Calculated properties

HSE06 run on Co1 Cu1 H4 O4 in P-1 finished: calculated band gap = 3.52 eV
PBE run on ordered NaBr0.75Cl0.25 in Pm-3m finished: E_form = -1.70 eV/atom